Calculated properties

Q: What does optPBE-vdW give for BeHg2TeSe2 [Cmc21]?
A: The E_mix (ref. BeHg2Te3 and BeHg2Se3, both Cmc21) is 12.54 meV atom⁻¹.